1. P21/c monoclinic phase of ZrO2 with Ge dopants occupying 6.25% of cation sites, 0% biaxial strain relative to the polar phase's (001) plane, lowest-energy orientation for this phase, one Zr30Ge2O64 SQS cell: r2SCAN+rVV10 mean qB(Ge) 2.50 e, mean qB(Zr) 2.68 e, mean qB(O) -1.33 e